At the r2SCAN molecular dynamics level, the recoil ejection of HfF from the surface of fluorinated (001) surface of monoclinic HfO₂, 7.6 bridging F per nm², with 0.9 O per nm² subsequently replaced by 2 F each (kick along the outward normal to the group HfF as a whole, which has 3 Hf-O and 3 Hf-F bonds to the surface and whose Hf lies 1.70 Å below the highest atom, 1.06 nm² cell at 0 K) (remark: not checked against measurements; may be off, as the trajectory didn't conserve energy well) shows an estimated outward translational kinetic energy of emitted HfF₄ far from the surface, given a recoil of 16.03 eV of 1.91 eV.